Calculated properties

Mo₃ReS₈ in No. 25 by GFN1-xTB (tight binding) (remark: doubtful: it relaxed to a cell whose proportions differ from the given one's by over 8%) -> DOS within ~0.4 eV of EF 0.275 states/eV per atom, G_Hill 19.65 GPa, E_Hill 52.34 GPa, ν_VRH 0.332
Ir₂NiCuAl₈ in No. 21 by r2SCAN -> DOS within ~0.4 eV of EF 0.395 states/eV per atom
In₂AlP₃ in No. 164, P-3m1 order with 17% unlike pairs by LAK -> DOS within ~0.4 eV of EF 0.327 states/eV per atom
ThCr2Si2-type BaCo₂As₂, spins alternating (110) planes by PBE -> DOS within ~0.4 eV of EF 0.816 states/eV per atom, largest on-site spin moment 0.436 μB, ΔE vs. the FM-initialized calculation 11.22 meV per Co atom
Ti₂TaNbAl₁₂ in No. 47 by LAK -> DOS within ~0.4 eV of EF 0.276 states/eV per atom
LuPtBi in No. 129 by PBE (remark: doubtful) -> DOS within ~0.4 eV of EF 0.385 states/eV per atom
Pd₂Au₂In₃Sn in No. 38, +2.4% uniaxial strain along [001], other dimensions held by LDA -> DOS within ~0.4 eV of EF 0.337 states/eV per atom, uniaxial stress σ (positive in tension) 3.461 GPa
NbMoCSi in No. 25 by AM05 -> DOS within ~0.4 eV of EF 0.648 states/eV per atom, energy measured from that of the P3m1 ordering with an unlike-pair fraction of 14% 9.873 meV atom⁻¹
Cd₃S₂Se in No. 10, -2.4% biaxial strain in the (001) plane by PBEsol -> DOS within ~0.4 eV of EF 0.112 states/eV per atom, E(ε) − E(0) 9.544 meV atom⁻¹, mean biaxial stress (tension positive) -3.185 GPa
IrAgCuAl₉ in No. 99, +1.5% biaxial strain in the (001) plane by PBE -> DOS within ~0.4 eV of EF 0.349 states/eV per atom, mean biaxial stress (tension positive) 2.433 GPa
Au₄Ga₄SSe₇ in No. 156 by r2SCAN+D3(BJ) -> DOS within ~0.4 eV of EF 0.309 states/eV per atom
LiAgSnNi₃O₈ in No. 160 by PBEsol (remark: doubtful) -> DOS within ~0.4 eV of EF 0.421 states/eV per atom, spin polarization near EF 56.89 %
ZrTi3Re8 in P3m1, +6.75% shear strain between [11-20] and [1-100] by PBEsol -> DOS within ~0.4 eV of EF 0.995 states/eV per atom, E(ε) − E(0) 14.77 meV atom⁻¹, stress in shear 4.468 GPa
Fe₂PtPd₉ in No. 123 by LDA -> DOS within ~0.4 eV of EF 1.122 states/eV per atom, spin polarization near EF -24.47 %, largest on-site spin moment 3.108 μB
WMoGeSi3 in Pm, +2% biaxial strain in the (001) plane by optB88-vdW -> DOS within ~0.4 eV of EF 0.150 states/eV per atom
Ni₄Bi₃Sb in No. 164, P-3m1 order with 25% unlike pairs by PBEsol -> DOS within ~0.4 eV of EF 0.598 states/eV per atom, energy relative to the ordered P-6m2 structure 0.116 meV atom⁻¹